First-principles data

| crystal | method | remark | result |
|---|---|---|---|
| AuGa/InP (001) | r²SCAN with HSE06 band edges | this method failed its lab check | electron injection barrier 0.47 eV; hole injection barrier 0.87 eV |
| P-4m2 AlInP2(100) [zincblende (110)] on Amm2 BaTiO3(010) | r²SCAN+rVV10 with HSE06 band edges | - | band offset VBM(AlInP2) − VBM(BaTiO3) 3.35 eV; band offset CBM(AlInP2) − CBM(BaTiO3) 2.03 eV |
| 1L BiOCl/Mo (110) | r²SCAN+rVV10 with HSE06 band edges | the sheet didn't stay whole; this method failed a lab check: a barrier's change between two contacts, against spectra | hole injection barrier 3.678 eV |
| crystalline NbTiN2 on amorphous HfO2 with 4.5 O/nm² between them | DFT-r2SCAN | a learned potential made the glass | work function of the separated electrode 6.035 eV |
| La5Si3/InGaAs2 (001) | DFT-r2SCAN | - | energy per unit interface area -1.82 J/m2 |
| I-4 InPS4(100) on I4mm Pb2ZrTiO6(110) [perovskite (100)] | r²SCAN+rVV10 | - | work of interfacial separation 0.29 J/m2; shortest nearest-neighbour distance across the interface 2.76 Å; interface dipole -0.31 eV |
| rhombohedral RbLuS2 (10-14)/tetragonal AlGaAs2 (100) [zincblende (110)] heterojunction | r²SCAN+rVV10 with HSE06 band edges | - | band offset VBM(RbLuS2) − VBM(AlGaAs2) -1.19 eV; band offset CBM(RbLuS2) − CBM(AlGaAs2) 0.29 eV |
| tetragonal CdGeAs2 (101)/cubic SnF3 (100) heterojunction | r²SCAN+rVV10 with HSE06 band edges | - | band offset VBM(CdGeAs2) − VBM(SnF3) 2.69 eV; band offset CBM(CdGeAs2) − CBM(SnF3) -0.83 eV |
| crystalline WZr on amorphous ZrO2 with 4.5 O/nm² between them | DFT-r2SCAN | a learned potential made the glass | work function of the separated electrode 4.266 eV; rigid work of separation 4.217 J/m2 |
| cubic LaAlO3 (110)/triclinic CaGe2O5 (10-1) heterojunction | r²SCAN+rVV10 with HSE06 band edges | - | band offset VBM(LaAlO3) − VBM(CaGe2O5) 0.87 eV; band offset CBM(LaAlO3) − CBM(CaGe2O5) 1.07 eV |
| cubic ZrC (100)/tetragonal AlInP2 (100) [zincblende (110)] | r²SCAN+rVV10 | - | shortest nearest-neighbour distance across the interface 1.85 Å; interface dipole 0.05 eV |
| β-AlGaO3/β-Ga0.75Al1.25O3 interface, (010) orientation, at the in-plane lattice constant of β-Ga2O3 | a dielectric-dependent hybrid + SOC | this method failed a lab check: barrier for holes | band offset VBM(β-AlGaO3) − VBM(β-Ga0.75Al1.25O3) 0.065 eV |
| Na (110) on top of VB (101) | r²SCAN+rVV10 | - | work of separation (WoS) 1.32 J/m2; work of adhesion (limited to the metal's work of cohesion) 0.53 J/m2; angle of contact 0 deg; interfacial separation 2.22 Å |
| Cmcm ZrTe5(010) on Immm Sr2PdO3(001) | r²SCAN+rVV10 | - | shortest nearest-neighbour distance across the interface 3.18 Å; interface dipole 1.60 eV |
| P-1 In4Sn3O12(001) on C2/m As2Te3(001) | r²SCAN+rVV10 | - | work of interfacial separation 0.65 J/m2; shortest nearest-neighbour distance across the interface 1.79 Å; interface dipole 0.46 eV |
| Cr (110) on top of RuB2 (210) | r²SCAN+rVV10 | this method failed its lab check | work of separation (WoS) 3.73 J/m2; work of adhesion (limited to the metal's work of cohesion) 3.73 J/m2; angle of contact 79 deg |
| GaP0.125As0.875/AlAs interface, (001) orientation, at the in-plane lattice constant of GaAs | HSE06 + SOC | - | band offset CBM(AlAs) − CBM(GaAs0.875P0.125) 0.017 eV; band offset VBM(GaAs0.875P0.125) − VBM(AlAs) 0.554 eV; theoretical band gap Eg of GaP0.125As0.875 1.401 eV; theoretical band gap Eg of AlAs 1.971 eV |
| a-Be0.9Hf0.1O1.1 deposited on Si | dielectric-dependent PBE0 | a learned potential made the glass; this method failed its lab check | theoretical gate dielectric bandgap 7.663 eV |
| amorphous Si1O0.8N0.8 on 4H-SiC | dielectric-dependent PBE0 | a learned potential made the glass | theoretical gate dielectric bandgap 6.428 eV |
| tetragonal BaSrTi2O6 (100) [perovskite (110)]/orthorhombic CdP2 (100) heterojunction | r²SCAN+rVV10 with HSE06 band edges | - | band offset VBM(BaSrTi2O6) − VBM(CdP2) -1.63 eV; band offset CBM(BaSrTi2O6) − CBM(CdP2) -0.44 eV |
| Au (111) on top of MoO3 (100) | r²SCAN+rVV10 with HSE06 band edges | - | electron injection barrier 0.41 eV |
| Pa-3 PdSb2(100) on P-3m1 La2O3(0001) | r²SCAN+rVV10 with HSE06 band edges | this method failed a lab check: a barrier's change between two metals on one substrate | electron injection barrier 2.63 eV; hole injection barrier 2.65 eV |
| hexagonal V2AlC (10-10) deposited on monoclinic SrBi2O4 (100) | r²SCAN+rVV10 with HSE06 band edges | this method failed a lab check: a barrier's change between two metals on one substrate | electron injection barrier 0.44 eV; hole injection barrier 3.09 eV |
| cubic MgS (100)/orthorhombic SrBi2Ta2O9 (100) | r²SCAN+rVV10 | - | work of interfacial separation 1.09 J/m2; shortest nearest-neighbour distance across the interface 2.03 Å; interface dipole 0.67 eV |